Computed values

K2Na2SnO4 (C2/m) by SCAN -> m_e* 0.38 m_e
Hg3CaF8 (Pm-3m, cubic) by PBEsol -> m_e* 0.38 m_e
MgPb2S2Se (P-3m1, trigonal) by PBEsol (remark: doubtful: the gap is so narrow that the bands may be inverted) -> m_e* 0.25 m_e
Rb2Na2SSe (P4mm, tetragonal) by r2SCAN+rVV10 -> m_e* 0.30 m_e
ZnTl2MgF6 (Fm-3m, cubic) by LDA -> m_e* 0.44 m_e
BiCaPO6 (P312, trigonal) by TASK -> m_e* 0.66 m_e
LaNa2O6I (R-3, rhombohedral) by r2SCAN -> m_e* 0.80 m_e
Cu2TlKCl4 (I222, orthorhombic) by HSE06 (remark: doubtful) -> m_e* 0.69 m_e